DFT results

Crystal  Space group  System  Functional  Remark  Result
gas-phase reaction Y(iPr)3 → YH(iPr)2 + propene  -  -  PBE0-D3(BJ)  not checked against measurements  reaction enthalpy at 298 K 107.3 kJ/mol; reaction entropy at 298 K and 1 bar 171 J/(mol K)
O vacancy with added F near the interface of HfO2/SiO2 on Si0.75Ge0.25(001) strained to Si  -  in amorphous SiO2 on top of Si0.75Ge0.25(001), 0.1 Å away from their boundary, interface 1  r²SCAN  one site in one model; not checked against measurements  passivation reaction energy (negative if exothermic) exchanging atoms with F2 molecules (Fermi level at mid-gap of Si0.75Ge0.25) -3.33 eV; passivation reaction energy (negative if exothermic) from HF, releasing 1/2 H2 (Fermi level at mid-gap of Si0.75Ge0.25) -0.51 eV
gas-phase dissociative ionization e⁻ + ScCl2(NEtMe) → ScCl(NEtMe)⁺ + Cl + 2 e⁻  -  -  PBE0-D3(BJ)//ωB97X-D3(BJ)  not checked against measurements  thermochemical threshold energy at 0 K 11.00 eV
low quartz (SiO2)  -  Hf-P pair (Hf_Si–P_Si), charge +1, C1 symmetry, atom: the defect's P, with 4 O as neighbours  HSE06 at r2SCAN's lattice  -  single-atom (Einstein) wavenumber (stiffest axis, with all other atoms held) 803 cm-1
hydrogen-passivated Si0.5Ge0.5(100)-2×1 surface with a single H bonded to every dimer atom  -  etch step (*Ge)(*Si)Si(OH)2 + H2O(g) → (*Si)Si(OH)3 + *GeH (H2O breaking the Si-Ge back bond; once the site has reacted with 1 H2O), at the Si that starts bonded to O at 1.64, O at 1.65, Si at 2.36 and Ge at 2.40 Å, whose 2.40 Å bond breaks, 1.22 nm² cell  transition-state theory on HSE06-D3(BJ)//r2SCAN+rVV10 with a ωB97M-V cluster correction  r2SCAN+rVV10 missed its lab check on barriers; one random arrangement of the alloy  log10 of the rate of crossing the barrier in s⁻¹ (from the gas at 1 Torr, per free site, 25 °C) -10.9; log10 of the rate of crossing the barrier in s⁻¹ (from the gas at 1 Torr, per free site, 250 °C) -5.6; log10 of the rate of crossing the barrier in s⁻¹ (from the gas at 1 Torr, per free site, 600 °C) -2.6; log10 of the rate constant of crossing the barrier in s⁻¹ (from the adsorbed state, 25 °C) -7.4; log10 of the rate constant of crossing the barrier in s⁻¹ (from the adsorbed state, 250 °C) 0.7; log10 of the rate constant of crossing the barrier in s⁻¹ (from the adsorbed state, 600 °C) 5.0
Ir(CH2CHCH2)2* → Ir(CH2CHCH2)* + CH2CHCH2* over the Si-terminated (011) facet of IrSi (b < a < c)  -  -  r2SCAN+rVV10//rev-vdW-DF2  the same calculation in rev-vdW-DF2 missed its lab check; the barrier may be too low, as DFT didn't follow the whole path  activation barrier from the adsorbed reactant 0.54 eV
the aqueous cleavage of the Zn-O bond of Zn(OH)(H2O)2-OIn(OH)2(H2O) (a cluster model of an oxide of In, Ga, Zn or Sn, such as IGZO or ITO) by oxalic acid  -  3 further explicit waters, etchant at 1 mol/L, a path on which the metal first binds the new group  ωB97M-V/C-PCM//B3LYP-D4  this method missed its lab check; no saddle was found, so a constrained structure stands in for it; includes the metal's uptake of water; the metal may hold too few waters; forms with a further bridge, which can be much lower, were left out  Gibbs energy of the third transition state relative to the separated reactants (Zn-O breaks, 25 °C) -48.6 kJ/mol
t-phase ZrO2 (space group P42/nmc) with 6.25 cation% Ce  -  coherent with the (111) plane of the polar phase at 0% biaxial strain, in its own most stable orientation, one SQS supercell (Zr30Ce2O64)  r2SCAN+rVV10  this method missed its lab check  energy relative to the polar Pca21 film 17.5 meV per formula unit
amorphous Si28B6P4O75 (BPSG, 3 B : 2 P : 14 Si)  -  one HF molecule, lowest-energy site in one cell, centered 2.52 Å from the nearest atom of the pristine glass, shortest contact H–O 1.61 Å  PBE0-D3(BJ) on r2SCAN+rVV10 geometries  not checked against measurements; the glass is a bond-switching model; for the intact gas, which may also react with the glass  solution energy (from the free gas, negative if bound) -0.64 eV
V_O + 2 F near the a-Al2O3/a-In3GaZn2O8 interface  -  0.4 Å deep in a-Al2O3, measured from interface 2  HSE06  one site in one model; includes a wider rearrangement of the stack; not checked against measurements  binding energy (positive if bound) relative to 2 free F atoms (charge 0 before and after) 10.41 eV
HfZrO4  Pc  Al interstitial defect, chemically ordered alloy, most stable configuration on the diffusion path  HSE06  a rival form or path lies close; not checked against measurements  lowest principal value of the elastic dipole (positive if it expands the crystal) (charge +3, Fermi level at the valence band top) 11.0 eV; middle principal value of the elastic dipole (positive if it expands the crystal) (charge +3, Fermi level at the valence band top) 17.6 eV; highest principal value of the elastic dipole (positive if it expands the crystal) (charge +3, Fermi level at the valence band top) 39.8 eV
L21 Pd2ZrAl  -  r²SCAN geometry  r2SCAN with spin–orbit coupling + Boltzmann transport with a constant mean free path  the same calculation in r2SCAN missed its lab check; the lattice has imaginary phonons at 295 K in one or more functionals  ordinary weak-field Hall coefficient at 295 K (negative if electron-like) 0.019 ×10⁻¹⁰ m³/C